DFT results

[AM05] Sc3S4 (C2/m), -0.75% biaxial strain in the (010) plane: calculated E_gap = 0.0 eV
[PBE0] trirutile CuTa2O6, under uniaxial strain of -4.5% in the [110] direction (remark: doubtful): calculated E_gap = 3.1 eV [measured: unstrained CuTa2O6 (phase not stated): band gap = 2.4 eV (approximate)]
[HSEsol] ZrMo2Se8 (C2/m): calculated E_gap = 0.0 eV
[r2SCAN+rVV10] HfCl2 (Fmm2): calculated E_gap = 1.0 eV